tetragonal MgSiO3 garnet: calculated and measured properties

Formation energy
- expt.: -1513 kJ/mol, or -3.1362 eV/atom (formation enthalpy, garnet, 298 K)
- expt.: -1516 kJ/mol, or -3.1427 eV/atom (formation enthalpy, majorite, 298 K)
- calculated, r2SCAN: -2.991 eV/atom

Bulk modulus
- expt.: 160 GPa (majorite, 298 K, adiabatic)
- expt.: 154 GPa (garnet)
- calculated, r2SCAN: 164 GPa

Shear modulus
- expt.: 88 GPa (majorite, Brillouin spectroscopy)
- calculated, r2SCAN: 86 GPa

Density
- expt.: 3.556 g/cm³ (tetragonal garnet, powder, X-ray diffraction)
- calculated, r2SCAN: 3.52 g/cm³